At the HSE06 level, CsCdUBr6 [P312] shows a calculated band gap of 2.19 eV.